Calculated properties

Cs2SiCl6 [#225] by DFT-HSE06 -> computed energy band gap 4.61 eV
Al2Zn3Se6 [#146] by DFT-HSE06 -> computed energy band gap 2.84 eV
SeO2 [P42/mbc] by DFT-HSE06 -> computed energy band gap 5.06 eV
SnCa4S5 [#139] by G0W0 with spin-orbit coupling -> computed energy band gap 0.91 eV
ZnCd2Te2Se [#36] by HSE06+D3 -> computed energy band gap 1.85 eV
CdAg2GeTe4 [#82] by r2SCAN+rVV10 -> computed energy band gap 0.36 eV
MgCu4Sn-type Ni4MgY by DFT-r2SCAN -> computed energy band gap 0.00 eV
PKU-5 (Al4B6O15) by DFT-HSE06 -> computed energy band gap 7.76 eV
PtCd2O4 [#55] by GW (G₀W₀@r2SCAN) -> computed energy band gap 1.87 eV
Zr3ScN4 [#221] by DFT-PBEsol -> computed energy band gap 0.00 eV
Ag6SiF12 [R-3] by DFT-r2SCAN -> computed energy band gap 0.00 eV
kesterite-type ZnCu2SiTe4 by DFT-HSE06 -> computed energy band gap 1.26 eV [observed: ZnCu2SiTe4 (tetragonal, I-42m): band gap 1.47 eV]